HSE06 ΔSCF on r²SCAN+rVV10 geometries gives an N atom (in C10H24N3O3W; bonded to C and W; one of 2 alike) of the adsorbed product of the step O-W(NtBu)2(NMe2)* + O3 → O-W(NtBu)2(NMeCH2-OOOH)* (earlier: W(NtBu)2(NMe2)2 binds at O-H and loses NMe2 as HNMe2) on SiO2(101) (α-cristobalite, single SiOH: 4.9 nm⁻²) (coverage = 0.61/nm2) (remark: its lab check passed, but had no case like this; the product may have lower forms) a N 1s binding energy (referenced to the vacuum level of the adsorbate-free surface, calibrated to one measured line) of 402.98 eV.
HSE06 ΔSCF on r²SCAN+rVV10 geometries predicts that a surface N atom (bonded to 2 H and 2 Hf, and to Hf of the adsorbate; donating an H bond to Cl; 0.1 Å above the adsorbate-free surface's top heavy atom) beside intact adsorbed HfCl4 on aminated monoclinic HfO2(001) (bridging NH2: 3.8 nm⁻², bridging OH: 3.8 nm⁻²) (coverage = 0.95/nm2) (remark: its lab check passed, but had no case like this; the surface is metastable, as it has a lower form) has a N 1s binding energy (referenced to the vacuum level of the adsorbate-free surface, calibrated to one measured line) of 402.40 eV.
HSE06 ΔSCF on r²SCAN+rVV10 geometries gives an N atom (bonded to 3 C; one of 2 alike) of intact adsorbed 1,3-dimethylimidazol-2-ylidene on hydroxylated m-ZrO2(-111) slab with 4.5 bridge-bonded OH per nm² of surface (coverage = 0.75/nm2) (remark: its lab check passed, but had no case like this; a bond of the surface opens) a N 1s binding energy (referenced to the vacuum level of the adsorbate-free surface, calibrated to one measured line) of 405.86 eV.
HSE06 ΔSCF on r²SCAN+rVV10 geometries gives a surface N atom (bonded to 2 Si, and to Zr of the adsorbate; 0.2 Å below the adsorbate-free surface's top heavy atom; one of 3 alike) beside intact adsorbed Zr(NMe2)4 on clean β-Si3N4(0001) surface (coverage = 0.67/nm2) (remark: its lab check passed, but had no case like this; the surface is metastable, as it has a lower form; partly dissociated, with a bond stretched by over 18%) a N 1s binding energy (referenced to the vacuum level of the adsorbate-free surface, calibrated to one measured line) of 401.98 eV and a ΔBE(N 1s) vs. the substrate peak of -0.68 eV.
PBEsol ΔSCF on r²SCAN+rVV10 geometries predicts that a surface N atom (bonded to 5 Ta, and to In of the adsorbate; 0.6 Å below the adsorbate-free surface's top heavy atom) beside intact adsorbed InMe3 on distorted cubic TaN(100) without adsorbates (coverage = 0.65/nm2) (remark: its lab check passed, but had no case like this; the thin slab distorts; the surface is metastable, as it has a lower form; the slab is probably too thin, so it may be 0.4 eV off; at best metastable, as a reacted form is lower) has a N 1s binding energy (referenced to the Fermi level, calibrated to one measured line) of 397.83 eV and a ΔBE(N 1s) vs. the substrate peak of -0.81 eV.
PBEsol ΔSCF on r²SCAN+rVV10 geometries predicts that an N atom (bonded to 2 C and Ta, and to Ir of the surface; one of 2 alike) of intact adsorbed Ta(NtBu)(NEt2)3 on clean (111) surface of iridium (coverage = 0.63/nm2) (remark: its lab check passed, but had no case like this) has a N 1s binding energy (referenced to the Fermi level, calibrated to one measured line) of 398.22 eV.
r²SCAN ΔSCF on r²SCAN+rVV10 geometries predicts that an N atom (bonded to 2 C and Si) of intact adsorbed SiH2(NEt2)2 on O-precovered Ru(0001) (0.25 ML, hcp sites, 2×2) (coverage = 0.57/nm2) (remark: its lab check passed, but had no case like this; partly dissociated, with a bond stretched by over 18%; at best metastable, as a reacted form is lower; a bond of the surface opens) has a N 1s binding energy (referenced to the Fermi level, calibrated to one measured line) of 398.10 eV.
PBEsol ΔSCF on r²SCAN+rVV10 geometries predicts that an N atom (in C9H24N3Ti; bonded to 2 C and Ti; one of 3 alike) of the adsorbed product of the step O-H* + Ti(NEtMe)4 → O-Ti(NEtMe)3* + HNEtMe on OH-terminated anatase TiO2(001) (4.7 terminal OH nm⁻²) (coverage = 0.78/nm2) (remark: its lab check passed, but had no case like this; the real surface's full reconstruction is left out; the product may have lower forms) has a N 1s binding energy (referenced to the vacuum level of the adsorbate-free surface, calibrated to one measured line) of 403.00 eV.
RPBE ΔSCF on r²SCAN+rVV10 geometries gives an N atom (in C2H6N; bonded to 2 C, and to 2 Ni of the surface) of the adsorbed product of the step Ti(NMe2)4 → Ti(NMe2)3* + NMe2* on clean (111) surface of nickel (coverage = 1.20/nm2) (remark: its lab check passed, but had no case like this; the product may have lower forms) a N 1s binding energy (referenced to the Fermi level, calibrated to one measured line) of 398.16 eV.
PBEsol ΔSCF on r²SCAN+rVV10 geometries predicts that an N atom (bonded to C and Ta; accepting an H bond from O) of intact adsorbed Ta(NtBu)(NMe2)3 on surface-hydroxylated (0001) α-Al2O3 (areal density of bridging OH = 15.3 nm⁻²) (coverage = 0.73/nm2) (remark: its lab check passed, but had no case like this) has a N 1s binding energy (referenced to the vacuum level of the adsorbate-free surface, calibrated to one measured line) of 400.98 eV.
PBEsol ΔSCF on r²SCAN+rVV10 geometries gives an N atom (in a molecule with no bond to the surface; bonded to N and C; accepting an H bond from O) of intact adsorbed benzotriazole on OH/H-terminated Si(100)-(2×1) (one of each per dimer, all OH on the same side of the dimer row) (coverage = 0.85/nm2) (remark: its lab check passed, but had no case like this; the surface is metastable, as it has a lower form; less sure, as electrons probably drifted into a level that the hole pulls down) a N 1s binding energy (referenced to the vacuum level of the adsorbate-free surface, calibrated to one measured line) of 404.94 eV.
PBEsol ΔSCF on r²SCAN geometries gives an N atom (bonded to 5 Ta at 2.08 to 2.22 Å; 2.1 Å from the defect's centre; 1.5 Å into the electrode from the electrode's outer plane) at interstitial H (3.2 Å into the electrode from the electrode's outer plane) in a stack of amorphous HfO2 film with TaN(001) top and bottom electrodes and 4.8 × 10¹⁴ cm⁻² of extra oxygen (remark: atoms' shifts narrowly missed their lab check; one small model of the interface; the stack has a lower, rebuilt form) a N 1s BE (vs. E_F, calibrated to one measured line) of 397.46 eV, a N 1s BE shift vs. the mean BE inside the defect-free electrode of -0.84 eV, a ΔE_init(N 1s) relative to the mean binding energy inside the electrode of the defect-free cell of -0.92 eV and a total minus initial-state N 1s core-level shift, both measured from the mean line inside the electrode in the defect-free model of 0.08 eV.
r²SCAN ΔSCF on r²SCAN+rVV10 geometries predicts that an N atom (bonded to 2 C and Si, and to Ga of the surface; one of 2 alike) of intact adsorbed SiMe2(NMe2)2 on clean β-Ga2O3(010) surface (coverage = 0.73/nm2) (remark: its lab check passed, but had no case like this; the surface is metastable, as it has a lower form; at best metastable, as a reacted form is lower) has a N 1s binding energy (referenced to the vacuum level of the adsorbate-free surface, calibrated to one measured line) of 406.04 eV.
PBEsol ΔSCF on r²SCAN+rVV10 geometries predicts that a surface N atom (bonded to H and 3 Si; donating an H bond to O; 2.0 Å below the adsorbate-free surface's top heavy atom) beside intact adsorbed HfI4 on amorphous Si2N2O surface bearing 1.7 NH2, 3.4 OH and 3.4 NH nm⁻² (coverage = 0.85/nm2) (remark: its lab check passed, but had no case like this; one small patch, and a learned potential made the glass; the surface is metastable, as it has a lower form; a bond of the surface opens) has a N 1s binding energy (referenced to the vacuum level of the adsorbate-free surface, calibrated to one measured line) of 403.89 eV and a ΔBE(N 1s) vs. the substrate peak of 1.60 eV.
r²SCAN ΔSCF on HSE06 geometries predicts that an N atom (bonded to 1 H at 1.02 Å and 3 Si at 1.87 to 1.94 Å; bonded to the added H; 1.0 Å into the 4H-SiC from the interface at the C face (000-1) of 4H-SiC) at interstitial H (charge +1; at the interface at the C face (000-1) of 4H-SiC) in a stack of nitrided SiO2 on the polar faces of 4H-SiC (remark: atoms' shifts narrowly missed their lab check; one small model of the interface) has a binding-energy separation between the N 1s core level and the 4H-SiC VBM (calibrated with one measured line) of 399.12 eV.
PBEsol ΔSCF on r²SCAN+rVV10 geometries gives a surface N atom (bonded to 3 Al, and to C of the adsorbate; 0.1 Å above the adsorbate-free surface's top heavy atom) beside intact adsorbed CF2 on bare AlN (10-10) substrate (coverage = 1.08/nm2) (remark: its lab check passed, but had no case like this; at best metastable, as a reacted form is lower) a N 1s binding energy (referenced to the vacuum level of the adsorbate-free surface, calibrated to one measured line) of 402.80 eV and a ΔBE(N 1s) vs. the substrate peak of 1.45 eV.